Simulation summary

r2SCAN meta-GGA gives Pd2Mg3Y (Immm) an Y 4d projected DOS at the Fermi level (states/eV per Y atom) of 0.92 and a Pd 4d projected DOS at the Fermi level (states/eV per Pd atom) of 0.11.
r2SCAN meta-GGA predicts that ZnNi5Sb (P4/mmm) has a Ni 3d projected DOS at the Fermi level (states/eV per Ni atom) of 0.73, a Zn 3d projected DOS at the Fermi level (states/eV per Zn atom) of 0.013, a Sb 5s projected DOS at the Fermi level (states/eV per Sb atom) of 0.029 and a Sb 5p projected DOS at the Fermi level (states/eV per Sb atom) of 0.27.